First-principles data

compound; symmetry; method; result
Sc4Rh7P6; Im-3m; r2SCAN meta-GGA; "mean net atomic charge of Sc from Bader analysis 1.67 e; mean net atomic charge of Rh from Bader analysis -0.45 e; mean net atomic charge of P from Bader analysis -0.59 e"
Rb4NaCd3F12; Im-3m; r2SCAN meta-GGA; "mean net atomic charge of Rb from Bader analysis 0.91 e; mean net atomic charge of Na from Bader analysis 0.90 e; mean net atomic charge of Cd from Bader analysis 1.55 e; mean net atomic charge of F from Bader analysis -0.77 e"
ScHfNi2Al4; Amm2; r2SCAN meta-GGA; "mean net atomic charge of Sc from Bader analysis 1.52 e; mean net atomic charge of Hf from Bader analysis 1.36 e; mean net atomic charge of Ni from Bader analysis -3.30 e; mean net atomic charge of Al from Bader analysis 0.93 e"
GaTi5Ge3; P63/mcm, No. 193; r2SCAN meta-GGA; "mean net atomic charge of Ti from Bader analysis 1.15 e; mean net atomic charge of Ga from Bader analysis -0.94 e; mean net atomic charge of Ge from Bader analysis -1.60 e"
Pd14CrGe; P4/mmm, No. 123; r2SCAN meta-GGA; "mean net atomic charge of Cr from Bader analysis 1.05 e; mean net atomic charge of Pd from Bader analysis -0.11 e; mean net atomic charge of Ge from Bader analysis 0.52 e"
ZrInCuTe2S; Cmcm, No. 63; r2SCAN meta-GGA; "mean net atomic charge of Cu from Bader analysis 0.29 e; mean net atomic charge of In from Bader analysis 0.67 e; mean net atomic charge of Zr from Bader analysis 1.86 e; mean net atomic charge of Te from Bader analysis -0.84 e; mean net atomic charge of S from Bader analysis -1.14 e"
Ni4HfP2; P42/mnm, No. 136; r2SCAN meta-GGA; "mean net atomic charge of Hf from Bader analysis 1.83 e; mean net atomic charge of Ni from Bader analysis -0.03 e; mean net atomic charge of P from Bader analysis -0.85 e"
Cu5Zn6; Immm; r2SCAN meta-GGA; "mean net atomic charge of Cu from Bader analysis -0.19 e; mean net atomic charge of Zn from Bader analysis 0.16 e"
Tl3BBr6; Cmc21; r²SCAN+rVV10; "mean net atomic charge of Tl from Bader analysis 0.68 e; mean net atomic charge of B from Bader analysis 1.51 e; mean net atomic charge of Br from Bader analysis -0.59 e"
CuIr4Sc5; P4/mmm, No. 123; r2SCAN meta-GGA; "mean net atomic charge of Sc from Bader analysis 1.61 e; mean net atomic charge of Ir from Bader analysis -1.71 e; mean net atomic charge of Cu from Bader analysis -1.22 e"
Ga2InMg3Gd3; P-62m, No. 189; r2SCAN meta-GGA; "mean net atomic charge of Gd from Bader analysis 1.31 e; mean net atomic charge of Mg from Bader analysis 1.36 e; mean net atomic charge of In from Bader analysis -3.00 e; mean net atomic charge of Ga from Bader analysis -2.51 e"
CrV8; I4/mmm, No. 139; r2SCAN meta-GGA; "mean net atomic charge of V from Bader analysis 0.08 e; mean net atomic charge of Cr from Bader analysis -0.64 e"
VSc2C3; Pbam, No. 55; r2SCAN meta-GGA; "mean net atomic charge of Sc from Bader analysis 1.69 e; mean net atomic charge of V from Bader analysis 1.39 e; mean net atomic charge of C from Bader analysis -1.59 e"
CaAu4In; Cmcm; r2SCAN meta-GGA; "mean net atomic charge of Ca from Bader analysis 1.46 e; mean net atomic charge of Au from Bader analysis -0.54 e; mean net atomic charge of In from Bader analysis 0.71 e"
Hf5VRu4; P4/mmm; r2SCAN meta-GGA; "mean net atomic charge of Hf from Bader analysis 1.42 e; mean net atomic charge of V from Bader analysis -0.46 e; mean net atomic charge of Ru from Bader analysis -1.66 e"
Y2Au4ZnGa3; P-4m2; r2SCAN meta-GGA; "mean net atomic charge of Y from Bader analysis 1.82 e; mean net atomic charge of Au from Bader analysis -1.21 e; mean net atomic charge of Zn from Bader analysis 0.27 e; mean net atomic charge of Ga from Bader analysis 0.31 e"
CsCl-type TlLi; -; r2SCAN meta-GGA; "mean net atomic charge of Li from Bader analysis 0.86 e; mean net atomic charge of Tl from Bader analysis -0.86 e"
Tc2LaNaO8; I-4, No. 82; r2SCAN meta-GGA; "mean net atomic charge of Na from Bader analysis 0.91 e; mean net atomic charge of La from Bader analysis 2.28 e; mean net atomic charge of Tc from Bader analysis 2.44 e; mean net atomic charge of O from Bader analysis -1.01 e"
Ga6Mg2Y; P6/mmm, No. 191; r2SCAN meta-GGA; "mean net atomic charge of Y from Bader analysis 1.43 e; mean net atomic charge of Mg from Bader analysis 1.56 e; mean net atomic charge of Ga from Bader analysis -0.76 e"
MoCaBa2O6; Fm-3m, No. 225; r2SCAN meta-GGA; "mean net atomic charge of Ba from Bader analysis 1.61 e; mean net atomic charge of Ca from Bader analysis 1.56 e; mean net atomic charge of Mo from Bader analysis 2.88 e; mean net atomic charge of O from Bader analysis -1.28 e"
SnNb4C2S; P-6m2, No. 187; r2SCAN meta-GGA; "mean net atomic charge of Nb from Bader analysis 1.42 e; mean net atomic charge of Sn from Bader analysis -0.66 e; mean net atomic charge of C from Bader analysis -1.89 e; mean net atomic charge of S from Bader analysis -1.26 e"
TiSrTeO6; P312, No. 149; r2SCAN meta-GGA; "mean net atomic charge of Sr from Bader analysis 1.72 e; mean net atomic charge of Ti from Bader analysis 2.35 e; mean net atomic charge of Te from Bader analysis 3.44 e; mean net atomic charge of O from Bader analysis -1.25 e"
NaRb2BAs2; C2/m, No. 12; r²SCAN+rVV10; "mean net atomic charge of Rb from Bader analysis 0.77 e; mean net atomic charge of Na from Bader analysis 0.81 e; mean net atomic charge of B from Bader analysis -0.23 e; mean net atomic charge of As from Bader analysis -1.06 e"
GaV4Nb; Cmmm, No. 65; r2SCAN meta-GGA; "mean net atomic charge of Nb from Bader analysis -0.01 e; mean net atomic charge of V from Bader analysis 0.23 e; mean net atomic charge of Ga from Bader analysis -0.93 e"